Simulation summary

(001) monoclinic Zn$_2$ZrF$_8$ surface [C2/m, no. 12], 8.5 Å thin film
functional: vdW-DF3-opt2
ionisation energy: 8.61 eV

(100) tetragonal YSc$_2$N$_3$ surface [P4/nmm, no. 129], 9.8 Å thin film
functional: r2SCAN+rVV10
ionisation energy: 3.25 eV

(010) monoclinic Fr$_2$Na$_3$Br$_5$ surface [C2/m, no. 12], 7.0 Å thin film
functional: HSE12
ionisation energy: 6.58 eV

BaCuBiSe3 [P21/m], (010) surface, 10.4 Å film
functional: AM05
ionisation energy: 3.87 eV

GaAl2AsSb2 [Cm], (010) surface, 6.4 Å film
functional: DFT (PBEsol)
ionisation energy: 4.87 eV

(100) monoclinic CsAuClF$_2$ surface [C2/m, no. 12], 9.4 Å thin film
functional: WC
ionisation energy: 5.73 eV

SrAuP [P-6m2], (11-20) surface, 8.6 Å film
functional: DFT (LDA)
ionisation energy: 3.41 eV

CdSbO2Cl [P21/m], (010) surface, 12.0 Å film
functional: DFT (r2SCAN)
ionisation energy: 6.10 eV

(110) cubic HfNiGe surface [F$\bar{4}$3m, no. 216], 8.2 Å thin film
functional: DFT (r2SCAN)
ionisation energy: 4.15 eV

triclinic ZnAs$_2$F$_{12}$ [P$\bar{1}$, no. 2], freestanding sheet, number of layers: 1
functional: rVV10
ionisation energy: 10.70 eV

ordered MoSe$_{1.6}$Te$_{0.4}$, freestanding sheet
functional: DFT (r2SCAN)
ionisation energy: 5.40 eV

monoclinic ordered TaWS$_{3.5}$Se$_{0.5}$ [Cm, no. 8], freestanding sheet, thickness of 2 layers
functional: HISS
remark: doubtful
ionisation energy: 6.24 eV

(110) orthorhombic Cu$_2$HgSiS$_2$Se$_2$ surface [Fmm2, no. 42], 5.6 Å thin film
functional: DFT (r2SCAN)
ionisation energy: 5.80 eV

strontium dithionate, freestanding sheet
functional: DFT (LDA)
ionisation energy: 8.31 eV

(010) monoclinic Bi$_3$InS$_6$ surface [P2$_1$/m, no. 11], 4.0 Å thin film
functional: hybrid DFT (HSE06)
ionisation energy: 6.07 eV

(010) triclinic CsInBr$_3$ surface [P$\bar{1}$, no. 2], 7.5 Å thin film
functional: DFT (LDA)
ionisation energy: 5.88 eV

InAl3As3Sb [P3m1], (11-20) surface, 8.3 Å film
functional: N12-SX
ionisation energy: 5.33 eV

(010) monoclinic Ga$_2$AlB$_2$P$_5$ surface [Cm, no. 8], 3.5 Å thin film
functional: hybrid DFT (HSE06)
ionisation energy: 6.09 eV

(100) monoclinic dialuminum trisulfide surface [C2/m, no. 12], 14.9 Å thin film
functional: HSE12
ionisation energy: 7.09 eV

(010) orthorhombic ordered Mg$_{0.5}$Zn$_{0.5}$S surface [Pmc2$_1$, no. 26], 6.8 Å thin film
functional: PBEsol+D3
ionisation energy: 6.26 eV

strontium fluorotitanate, (110)-oriented film, approximately 9 Å thick, indexed in the ordered unit cell, with Cl on the outermost F sites
functional: DFT (PBEsol)
ionisation energy: 5.61 eV

FeWO4Cl [P4/nmm], sheet, 1 layer
functional: HISS
remark: not the ground state
ionisation energy: 9.75 eV

BiTeCl [P63mc], sheet, 2 layers
functional: rev-vdW-DF2
remark: doubtful
ionisation energy: 5.22 eV

cobaltite (cobalt arsenide sulfide), (010) face, 16.5 Å thin film
functional: mTASK
ionisation energy: 4.98 eV